Calculated properties

1,2,4-triazole adsorbed on Si(100)-(2×1), with one H on each dimer atom, adsorbed as the whole molecule, 0.85 per square nanometre | ωB97M-V//r2SCAN+rVV10 (remark: not checked against measurements) | energy of adsorption, negative when adsorption is favorable -0.34 eV
TiI₄ on an otherwise clean Mo(110) surface, adsorbed as the whole molecule, 0.89 per square nanometre | rev-vdW-DF2 (remark: the same calculation in r2SCAN+rVV10 missed its lab check; partly dissociated, with a bond stretched by over 18%; at best metastable, as a reacted form is lower in r2SCAN+rVV10) | energy of adsorption, negative when adsorption is favorable -5.83 eV
SiH3N(CH3)2 adsorbed on Ni/Si-terminated NiSi(111) precovered with 1.7 CH2CHCH2 per nm², 1.16 nm² cell | r2SCAN+rVV10//rev-vdW-DF2 (remark: the same calculation in rev-vdW-DF2 missed its lab check on clean surfaces; an adsorbed state may be short-lived) | Ead (negative = bound) -1.08 eV
MoO₂Cl₂ adsorbed on a bare RuAl(110) slab, adsorbed as the whole molecule, 1.00 per square nanometre | vdW-DF2 (remark: the same calculation in r2SCAN+rVV10 missed its lab check; partly dissociated, with a bond stretched by over 18%; at best metastable, as a reacted form is lower in r2SCAN+rVV10) | energy of adsorption, negative when adsorption is favorable -1.92 eV
Ru(PhEt)(chd) adsorbed on Ru(0001) precovered with 5.0 H per nm², 1.59 nm² cell, PhEt: ethylbenzene, chd: 1,3-cyclohexadiene | RPBE//rev-vdW-DF2 (remark: the same calculation in rev-vdW-DF2 missed its lab check on clean surfaces; the search may have missed a lower arrangement of the layer) | Ead (negative = bound) 0.47 eV | adsorption energy penalty vs. the clean surface (positive = weaker binding) 0.08 eV
N₂ on fluorinated α-Al₂O₃(0001) with 15.3 bridging F/nm², adsorbed as the whole molecule, 0.73 per square nanometre | ωB97M-V//r2SCAN+rVV10 (remark: not checked against measurements) | energy of adsorption, negative when adsorption is favorable -0.11 eV
AlCl₃ on hydroxylated α-cristobalite SiO₂(101) with 4.9 Q3 silanols per nm², adsorbed as the whole molecule, 0.61 per square nanometre | RPBE-D3//r2SCAN+rVV10 (remark: the same calculation in r2SCAN+rVV10 missed its lab check; counts from the monomer, though the vapour can be largely dimers) | energy of adsorption, negative when adsorption is favorable -1.38 eV
3-hexyne adsorbed on diamond(100)-(2×1), with one H on each dimer atom, adsorbed as the whole molecule, 0.99 per square nanometre | RPBE-D3//r2SCAN+rVV10 (remark: not checked against measurements) | energy of adsorption, negative when adsorption is favorable -0.52 eV
N₂O on the fluorinated (001) surface of monoclinic HfO₂ carrying 7.6 bridging F atoms per nm², adsorbed as the whole molecule, 0.95 per square nanometre | r2SCAN+rVV10 (remark: not checked against measurements; one of several forms of this termination; the surface is metastable, as it has a lower form) | energy of adsorption, negative when adsorption is favorable -0.59 eV
SiH4 adsorbed on amorphous Si3N4 with 4.3 F and 4.3 NH per nm², coverage 0.86 per nm², intact | CCSD(T)-corrected RPA+rSE//r2SCAN+rVV10 (remark: not checked against measurements; one small patch, and a learned potential made the glass; the surface is metastable, as it has a lower form) | energy of adsorption, negative when adsorption is favorable -0.24 eV
BCl₃ on Ir(111) | optB88-vdW//rev-vdW-DF2 (remark: the same calculation in rev-vdW-DF2 missed its lab check) | Ead (negative = bound) -1.23 eV | energy of formation from HCl(g), BH₃(g) and H₂(g) -3.65 eV
(CH₃)₂NNH₂ on Cu(111) | r2SCAN+rVV10//rev-vdW-DF2 (remark: the same calculation in rev-vdW-DF2 missed its lab check) | Ead (negative = bound) -1.18 eV | energy of formation from CH₄(g), NH₃(g) and H₂(g) 2.57 eV
BuNH2 adsorbed on hydroxylated monoclinic ZrO2(-111), with 4.5 bridging OH per nm², adsorbed as the whole molecule, 0.75 per square nanometre | r2SCAN+rVV10 (remark: not checked against measurements; a bond of the surface opens) | energy of adsorption, negative when adsorption is favorable -1.56 eV
C₂H₄ adsorbed on the Si-precovered (15.4 nm⁻²), Co/Si-terminated (100) surface of CoSi, surface cell area 1.17 nm² | optB88-vdW//rev-vdW-DF2 (remark: the same calculation in rev-vdW-DF2 missed its lab check on clean surfaces; the surface itself rearranges) | Ead (negative = bound) -1.78 eV | adsorption energy penalty vs. the clean surface (positive = weaker binding) -0.51 eV
Rh(CH2CHCH2)3 adsorbed on Rh(111) precovered with 5.7 CO per nm², 1.57 nm² cell | rev-vdW-DF2 (remark: this method missed its lab check on clean surfaces) | Ead (negative = bound) -2.26 eV
atomic F adsorbed on bare wurtzite ZnO(10-10), surface coverage 0.75 /nm² | r2SCAN+rVV10 (remark: not checked against measurements; a self-trapped state could be lower; the gap nearly closes, so it's sensitive to the cell and method) | energy of adsorption, negative when adsorption is favorable -2.88 eV | adsorption energy relative to ½ F₂ -2.01 eV
Hf(NMe2)4 adsorbed on Si0.5Ge0.5(100), with OH on each dimer's Si and H on its Ge, on alternate sides of the row, adsorbed as the whole molecule, 0.82 per square nanometre | r2SCAN+rVV10 (remark: not checked against measurements; one random arrangement of the alloy; at best metastable, as a reacted form is lower in r2SCAN+rVV10) | energy of adsorption, negative when adsorption is favorable -1.20 eV
NH3 adsorbed on a free monolayer of MoS2, with one top S in 16 missing, coverage 0.72 per nm², intact | ωB97M-V//r2SCAN+rVV10 (remark: not checked against measurements) | energy of adsorption, negative when adsorption is favorable -0.38 eV
SiH₂Cl₂ adsorbed on TiN(111) terminated by a complete O layer on the sites of the next N layer, adsorbed as the whole molecule, 1.08 per square nanometre | vdW-DF2 (remark: not checked against measurements; an idealized termination) | energy of adsorption, negative when adsorption is favorable -0.35 eV
C₂H₆ adsorbed on a bare GaN(101̄0) slab, adsorbed as the whole molecule, 1.01 per square nanometre | r2SCAN+rVV10 (remark: not checked against measurements) | energy of adsorption, negative when adsorption is favorable -0.42 eV
Si₂H₆ on Si-terminated tetragonal MoSi₂(112) in the presence of preadsorbed oxygen (12.1 × 10¹⁴ atoms/cm²), surface cell area 1.24 nm² | rev-vdW-DF2 (remark: this method missed its lab check on clean surfaces; the surface itself rearranges; the layer has a lower arrangement that the search missed; may include a further rebuilding of the surface) | Ead (negative = bound) -0.62 eV
SiMe3(OEt) adsorbed on bare α-MoO3(010), adsorbed as the whole molecule, 0.77 per square nanometre | r2SCAN+rVV10 (remark: not checked against measurements; the gap nearly closes, so it's sensitive to the cell and method; at best metastable, as a reacted form is lower in r2SCAN+rVV10) | energy of adsorption, negative when adsorption is favorable -0.40 eV
CO on Si-terminated C54-TiSi₂(111) | optB88-vdW//rev-vdW-DF2 (remark: the same calculation in rev-vdW-DF2 missed its lab check) | Ead (negative = bound) -1.28 eV | energy of formation from CH₄(g), H₂O(g) and H₂(g) 1.35 eV
CH₃NH₂ adsorbed on Ru/Si-terminated CsCl-type RuSi(110) | r2SCAN+rVV10//rev-vdW-DF2 (remark: the same calculation in rev-vdW-DF2 missed its lab check) | Ead (negative = bound) -1.28 eV | energy of formation from CH₄(g), NH₃(g) and H₂(g) -0.13 eV
SiMe3F adsorbed on bare Ge(100), with buckled dimers (p(2×2)), adsorbed as the whole molecule, 0.78 per square nanometre | rev-vdW-DF2//r2SCAN+rVV10 (remark: the same calculation in r2SCAN+rVV10 missed its lab check) | energy of adsorption, negative when adsorption is favorable -0.46 eV
H2O adsorbed on bare Cu2O(111), coverage 0.81 per nm², intact | r2SCAN+rVV10 | energy of adsorption, negative when adsorption is favorable -1.04 eV
NHNH on W(110) | RPBE//rev-vdW-DF2 (remark: the same calculation in rev-vdW-DF2 missed its lab check) | Ead (negative = bound) -2.95 eV | formation energy relative to NH₃(g) and H₂(g) 0.31 eV